{"compound": "Ca + Bi system (two neutral atoms in free space)", "system": "head-on impact, CM-frame energies, lowest electronic state obtained", "method": "scalar-relativistic ωB97M-V", "remark": "not checked against measurements", "distance of closest approach r_0 at E = 300 eV [angstrom]": 0.904, "distance of closest approach r_0 at E = 1000 eV [angstrom]": 0.649, "distance of closest approach r_0 at E = 3000 eV [angstrom]": 0.4562}
{"compound": "O-deficient site (V_O) with added H close to the a-SiO₂/a-InGaZnO₄ interface", "system": "1.6 Å deep in a-SiO₂, measured from interface 1", "method": "HISS", "remark": "one site in one model; the passivant doesn't stay bonded at the defect; an unsure charge correction; not checked against measurements", "E_bind of H (isolated-atom reference, positive = stable against loss of the atom), E_F at the amorphous InGaZnO₄ VBM [eV]": 5.29, "binding energy E_b referenced to an isolated H atom, positive for a bound state, for the Fermi level at the middle of the amorphous InGaZnO₄ band gap [eV]": 3.52}
{"compound": "clean (110) facet of W", "system": "reaction Zr(NMe2)4 → Zr(NMe2)3* + NMe2* (Zr(NMe2)4 = tetrakis(dimethylamido)zirconium) at a full inhibitor layer of acetylacetone (enol) (bound by Hacac → C5H7O2* + ½ H2; 2.7 per nm²), lateral cell area 1.48 nm², under 10 Pa of gas", "method": "transition-state theory on r2SCAN+rVV10", "remark": "not checked against measurements; from a constrained structure, not a true saddle; the inhibitors move aside, over an unknown barrier; with estimated vibrations", "log10 of the prefactor of the reaction from the adsorbed state in s⁻¹ at 250 °C": 8.4, "base-10 logarithm of the unimolecular rate constant from the adsorbed state in s⁻¹ at 250 °C": -11.8}
{"compound": "AlN(10-10), with one F on each top Al and one H on each top N, after adsorbing 6.5 HF per nm²", "system": "reaction HF(g) → HF(surface, split or whole), 0.93 nm² supercell", "method": "r2SCAN+rVV10", "remark": "not checked against measurements; a rebuilt layer, which a real surface needn't reach", "mean energy change of the reaction on going from zero to this coverage [eV]": -1.30, "mean energy of reaction for raising the coverage from 4.3 per nm² to this value [eV]": -1.65}
{"compound": "α-cristobalite SiO₂(101) surface with 4.9 single silanol groups per nm²", "system": "band of the Si-O stretch of O bonded to Hf and Si (mixed with the bend of OH bonded to Hf and Si; one mode per cell) at the reacting site after the step O-HfCl3* + N2H4 → O-HfCl2(NHNH2)* + HCl (earlier: HfCl4 binds at O-H and loses Cl as HCl), 1.6 nm² surface cell", "method": "r2SCAN+rVV10", "remark": "not checked against measurements; the product may have lower forms", "I_IR per cell (E ⊥ surface) [km/mol]": 84}
{"compound": "gas-phase reaction MnI(CO)5 → MnI(CO)4 + CO", "method": "CCSD(T)//PBE0-D3(BJ)", "bond strength as the dissociation enthalpy at T = 298 K [kJ/mol]": 129.7}
{"compound": "Pd₂As", "space_group": "Cmc2₁", "system": "r2SCAN-relaxed structure, a < c < b", "method": "HSE06", "⟨v_F⟩ [×10⁵ m/s]": 5.46}
{"compound": "dissociation of adsorbed CNH₂ into CNH* and H* on Si-terminated NbSi₂(101̄2)", "method": "harmonic transition-state theory on RPBE//rev-vdW-DF2", "remark": "the surface itself rearranges", "log10(k_1/s⁻¹), forward step, T = 200 °C": 4.5, "log10(k_1/s⁻¹), forward step, T = 300 °C": 6.1, "log10(k_1/s⁻¹), forward step, T = 400 °C": 7.2, "common logarithm of the rate constant of the back reaction in s⁻¹ per site, at 300 °C and unit coverages": 2.0}
{"compound": "a-HfO₂ and a-SiO₂ between two TiN(001) electrodes (+1.7 O/nm²)", "system": "Si atom (bonded to 4 O at 1.60 to 1.68 Å; 3.1 Å into the amorphous SiO2 from the electrode's outer plane) in a stack", "method": "r2SCAN ΔSCF", "remark": "atoms' shifts narrowly missed their lab check; one small model of the interface; the oxide's binding energies are probably too high", "Si 2p XPS peak position in binding energy (E_F = 0, calibrated to one measured peak) [eV]": 103.38}
{"compound": "GaN", "system": "Ru_Ga center, M_tot = 3 μ_B at q = 0, M_tot = 4 μ_B at q = -1, metastable state at q = 0", "method": "r2SCAN", "remark": "a lower electronic state was found; the spin is unsure; this method missed its lab check", "trap level E_t − E_v (-1/0) [eV]": 2.10, "trap depth E_c − E_t (-1/0) [eV]": 0.27}
{"compound": "Si", "system": "Nᵢ-Sn_Si pair, charge 0, spin 1/2, about Cs symmetry, nucleus: Si with 1 N at 1.73 Å and 3 Si at 2.29 to 2.65 Å, with the most spin", "method": "HSE06", "remark": "sensitive to the k-mesh; the isotropic part lacks core polarization", "²⁹Si A-tensor principal component of least magnitude [MHz]": -145, "²⁹Si principal hyperfine coupling constant (intermediate in magnitude) [MHz]": -145, "silicon-29 hyperfine interaction along the principal axis of strongest coupling [MHz]": -274}
{"compound": "the gas-phase silylation Rh(CH2CHCH2)3 + SiH4 → Rh(CH2CHCH2)2(SiH3) + CH3CHCH2", "method": "PW6B95-D3(BJ)//ωB97X-D3(BJ)", "remark": "not checked against measurements", "enthalpy change from reactants to products at 298 K [kJ/mol]": -57.1}